Crystal & Space group & Functional & Total magnetic moment per atom [μB/atom] \\
\hline
orthorhombic Fe₄Ba₄O₁₁ & Amm2, orthorhombic & r2SCAN+U & 0.00 \\